{"formula": "Co2Ni3", "sg": "R-3m", "xc": "DFT (PBEsol)", "net magnetic moment [μB/atom]": 1.1}
{"formula": "YNi3AlB", "sg": "#191", "case": "neutral nickel vacancy, 36-atom simulation cell", "xc": "r2SCAN meta-GGA", "largest shift of a host atom [Å]": 0.179}
{"formula": "La4SiAs2Se", "sg": "#10", "case": "silicon-site antimony, on 1 of 4 sublattice sites", "xc": "r2SCAN meta-GGA", "lattice constant a [Å]": 7.616, "lattice constant b [Å]": 4.396, "lattice constant c [Å]": 7.611, "mean distance from the doped site to its 6 nearest neighbours [Å]": 3.193, "change in volume per atom [%]": 1.054}
{"formula": "Fe2CoB2", "sg": "#127", "case": "(1 0 1) facet, 6.3 Å slab", "xc": "r2SCAN meta-GGA", "density of states within about 0.2 eV of the Fermi level [states/eV per atom]": 0.591, "spin polarisation near the Fermi level [%]": -47.34, "largest spin moment on one atom [μB]": 2.860}
{"formula": "Mg3Y3PtPd2", "sg": "#157", "xc": "DFT-LDA", "density of states within about 0.4 eV of the Fermi level [states/eV per atom]": 0.736}
{"formula": "ordered Hg0.2Zn0.8S0.4Te0.6", "sg": "#8", "case": "(0 1 0) facet, 8.3 Å slab", "xc": "vdW-DF3-opt1", "electron affinity [eV]": 4.0}
{"formula": "TaW3MoN5", "sg": "#156", "case": "neutral antisite molybdenum on the tungsten sublattice (site 1 of 3), 40-atom simulation cell", "xc": "DFT (PBEsol)", "density of states within about 0.4 eV of the Fermi level [states/eV per atom]": 0.454}
{"formula": "TaMo3", "sg": "#123", "case": "neutral antisite tantalum on the molybdenum sublattice (site 2 of 4), 32-atom simulation cell", "xc": "DFT (PBEsol)", "density of states within about 0.4 eV of the Fermi level [states/eV per atom]": 0.509}
{"formula": "Mn2FeSi", "sg": "#139", "case": "neutral antisite manganese on the iron sublattice, 32-atom simulation cell", "xc": "r2SCAN meta-GGA", "density of states within about 0.4 eV of the Fermi level [states/eV per atom]": 0.748, "spin polarisation near the Fermi level [%]": -5.54}
{"formula": "HfZr6C2N5", "sg": "#44", "case": "nitrogen-site boron (site 4 of 5), on 1 of 10 sublattice sites", "xc": "r2SCAN meta-GGA", "density of states within about 0.4 eV of the Fermi level [states/eV per atom]": 0.260}
{"formula": "A15 Ta3Au", "case": "gold-site cobalt, on 1 of 8 sublattice sites", "xc": "AM05", "density of states within about 0.4 eV of the Fermi level [states/eV per atom]": 1.103}
{"formula": "TiPtS4", "sg": "I41md", "xc": "r2SCAN meta-GGA", "volume [Å³/atom]": 19}
{"formula": "Sr2IrN2", "sg": "#139", "case": "(0 0 1) facet, 12.4 Å slab", "xc": "r2SCAN meta-GGA", "density of states within about 0.2 eV of the Fermi level [states/eV per atom]": 0.691}
{"formula": "Mg3NiPd2Ga3", "sg": "P-62m", "xc": "SevenNet-0 (machine-learned potential)", "shear modulus (Hill average) [GPa]": 18.41, "Young's modulus (Hill average) [GPa]": 51.62, "elastic constant C11 [GPa]": 124.8, "elastic constant C12 [GPa]": 86.24, "elastic constant C13 [GPa]": 82.74, "elastic constant C33 [GPa]": 83.07}
{"formula": "Sc2Mn2Ga2C", "sg": "#12", "case": "(1 0 0) facet, 8.7 Å slab", "xc": "r2SCAN meta-GGA", "remark": "doubtful: the reference from which the result counts may be unsound", "surface energy [J/m2]": 1.4}
{"formula": "Hf2RhZn", "sg": "#123", "case": "(1 1 0) facet, 7.0 Å slab", "xc": "HSE06 hybrid DFT", "density of states within about 0.2 eV of the Fermi level [states/eV per atom]": 0.380}